Formula & Space group & System & Functional & Remark & Result \\
\hline
γ-CuTi & P4/nmm, no. 129 & +1.5% axial strain along [110] at fixed cross-section & DFT (r2SCAN) & - & density of electronic states g(E) within roughly 0.2 eV on either side of the Fermi level 0.582 states/eV per atom; ⟨v$_{F}$⟩ 3.871 10⁵ m/s; strain energy per atom 1.805 meV/atom; uniaxial stress (tension positive) 3.665 GPa \\
monoclinic Nb$_{2}$SrC$_{2}$ & P2/m, no. 10 & - & DFT (r2SCAN) & - & density of electronic states g(E) within roughly 0.2 eV on either side of the Fermi level 0.458 states/eV per atom \\
cubic BiNbSrNaO$_{6}$ & F-43m, no. 216 & using the NaBaNbBiO$_{6}$ cell parameters & revPBE & - & density of electronic states g(E) within roughly 0.2 eV on either side of the Fermi level 0.178 states/eV per atom \\
rhombohedral TiHf$_{3}$N$_{4}$ & R-3m, no. 166 & - & rVV10 & - & density of electronic states g(E) within roughly 0.2 eV on either side of the Fermi level 0.330 states/eV per atom \\
tetragonal Ag$_{2}$Lu & I4/mmm, no. 139 & - & DFT-PBE & - & density of electronic states g(E) within roughly 0.2 eV on either side of the Fermi level 0.360 states/eV per atom; ⟨v$_{F}$⟩ 6.583 10⁵ m/s; orientationally averaged unscreened plasma frequency 4.908 eV; ħω_p,ab 5.019 eV; bare c-axis plasma frequency ω$_{p}$,c 4.679 eV; orientationally averaged ρλ figure of merit 16.30 10⁻¹⁶ Ω m² \\
ZnGeN2 & Ima2 & at 15 GPa & DFT-PBEsol & - & density of electronic states g(E) within roughly 0.2 eV on either side of the Fermi level 0.064 states/eV per atom \\
A15 Nb3Si & Pm-3n & - & DFT-PBEsol & - & density of electronic states g(E) within roughly 0.2 eV on either side of the Fermi level 1.249 states/eV per atom \\
tetragonal Pb$_{2}$SrBaO$_{6}$ & P4/mmm, no. 123 & - & DFT-PBEsol & doubtful & density of electronic states g(E) within roughly 0.2 eV on either side of the Fermi level 0.112 states/eV per atom \\
zinc-blende BiGa & F-43m, no. 216 & - & DFT-PBE & - & density of electronic states g(E) within roughly 0.2 eV on either side of the Fermi level 0.090 states/eV per atom; polycrystalline shear modulus in the Voigt-Reuss-Hill approximation 20.11 GPa; VRH Young's modulus 50.83 GPa; C11 54.06 GPa; C12 26.75 GPa; C44 26.07 GPa \\
hexagonal TlGaY & P-62m, no. 189 & - & DFT-PBEsol & - & density of electronic states g(E) within roughly 0.2 eV on either side of the Fermi level 0.641 states/eV per atom \\
hexagonal SnMn$_{3}$ & P6$_{3}$/mmc, no. 194 & NSP calculation & LDA+SOC & - & density of electronic states g(E) within roughly 0.2 eV on either side of the Fermi level 2.457 states/eV per atom \\
orthorhombic Ti$_{2}$ZrO & Cmmm, no. 65 & - & DFT-PBE & - & density of electronic states g(E) within roughly 0.2 eV on either side of the Fermi level 0.719 states/eV per atom \\
tetragonal Mn$_{4}$SeTe$_{3}$ & P4mm, no. 99 & - & optB88-vdW & not the ground state & density of electronic states g(E) within roughly 0.2 eV on either side of the Fermi level 0.732 states/eV per atom; spin polarization around the Fermi energy 50.70 %; max. atomic spin moment m$_{s}$ 1.669 μ_B \\
B2NAs & P-3m1 & - & rev-vdW-DF2 & - & density of electronic states g(E) within roughly 0.2 eV on either side of the Fermi level 0.261 states/eV per atom; ⟨v$_{F}$⟩ 8.750 10⁵ m/s \\
hexagonal BP & P6$_{3}$/mmc, no. 194 & - & DFT-PBE & - & density of electronic states g(E) within roughly 0.2 eV on either side of the Fermi level 0.267 states/eV per atom; ⟨v$_{F}$⟩ 10.47 10⁵ m/s; ΔE relative to the ZB phase 1191 meV/atom \\
NbRh & Pmma & +1% uniaxial strain along [010] & SCAN & - & density of electronic states g(E) within roughly 0.2 eV on either side of the Fermi level 0.936 states/eV per atom; ⟨v$_{F}$⟩ 4.108 10⁵ m/s \\
cubic NiMoSi & F-43m, no. 216 & - & DFT (r2SCAN) & - & density of electronic states g(E) within roughly 0.2 eV on either side of the Fermi level 0.426 states/eV per atom; ⟨v$_{F}$⟩ 1.730 10⁵ m/s; spin polarization around the Fermi energy 35.97 %; max. atomic spin moment m$_{s}$ 1.338 μ_B \\
hexagonal Ni$_{6}$MoW & P-6m2, no. 187 & - & WC & - & density of electronic states g(E) within roughly 0.2 eV on either side of the Fermi level 0.907 states/eV per atom \\
rhombohedral Cu$_{4}$Ru & R-3m, no. 166 & - & MS2 & - & density of electronic states g(E) within roughly 0.2 eV on either side of the Fermi level 0.617 states/eV per atom \\
trigonal Fe$_{2}$Pt & P-3m1, no. 164 & - & DFT (r2SCAN) & - & density of electronic states g(E) within roughly 0.2 eV on either side of the Fermi level 0.777 states/eV per atom; ⟨v$_{F}$⟩ 3.924 10⁵ m/s; spin polarization around the Fermi energy -60.22 %; max. atomic spin moment m$_{s}$ 3.020 μ_B \\
orthorhombic MoWSi$_{4}$ & Cmmm, no. 65 & biaxial ε$_{∥}$ = -1.5%, (100) plane & DFT-PBE & - & density of electronic states g(E) within roughly 0.2 eV on either side of the Fermi level 0.076 states/eV per atom \\
orthorhombic ZnAgPt$_{2}$ & Pmmm, no. 47 & biaxial ε$_{∥}$ = +2%, (100) plane & DFT-PBEsol & - & density of electronic states g(E) within roughly 0.2 eV on either side of the Fermi level 0.365 states/eV per atom; ⟨v$_{F}$⟩ 7.632 10⁵ m/s; average in-plane stress (tensile positive) 5.398 GPa \\
Sc4IrCuAl2 & R-3m & -1% biaxial strain in the (0001) plane & DFT-PBE & - & density of electronic states g(E) within roughly 0.2 eV on either side of the Fermi level 0.598 states/eV per atom; strain energy per atom 2.614 meV/atom; average in-plane stress (tensile positive) -2.247 GPa \\
trigonal CdSiAsCl & P3m1, no. 156 & - & DFT (r2SCAN) & doubtful & density of electronic states g(E) within roughly 0.2 eV on either side of the Fermi level 0.158 states/eV per atom \\
monoclinic Mo$_{7}$Ti & C2/m, no. 12 & uniaxial [001] strain of -2% & DFT (LDA) & - & density of electronic states g(E) within roughly 0.2 eV on either side of the Fermi level 0.500 states/eV per atom; uniaxial stress (tension positive) -5.797 GPa \\
tetragonal NbZrO$_{4}$ & P-4m2, no. 115 & - & DFT-PBEsol & - & density of electronic states g(E) within roughly 0.2 eV on either side of the Fermi level 0.634 states/eV per atom \\
orthorhombic Sn$_{2}$In$_{2}$Ag & Fmm2, no. 42 & under 1 GPa & DFT-PBEsol & - & density of electronic states g(E) within roughly 0.2 eV on either side of the Fermi level 0.457 states/eV per atom \\
TiMoS2Te2 & P-6m2 & +1.5% biaxial strain in the (0001) plane & DFT (LDA) & - & density of electronic states g(E) within roughly 0.2 eV on either side of the Fermi level 0.629 states/eV per atom; max. atomic spin moment m$_{s}$ 0.000 μ_B; spin polarization around the Fermi energy 18.68 % \\
trigonal PtKS$_{6}$I & P312, no. 149 & - & DFT-PBE & - & density of electronic states g(E) within roughly 0.2 eV on either side of the Fermi level 0.825 states/eV per atom \\
hexagonal Co$_{3}$HfP$_{2}$ & P6/mmm, no. 191 & - & DFT-PBE & - & density of electronic states g(E) within roughly 0.2 eV on either side of the Fermi level 0.846 states/eV per atom; spin polarization around the Fermi energy 29.87 %; max. atomic spin moment m$_{s}$ 0.261 μ_B \\
Ga3AlPSb3 & P3m1 & - & WC & - & density of electronic states g(E) within roughly 0.2 eV on either side of the Fermi level 0.060 states/eV per atom \\
monoclinic GaInPSb & Pm, no. 6 & - & DFT-PBE & - & density of electronic states g(E) within roughly 0.2 eV on either side of the Fermi level 0.072 states/eV per atom \\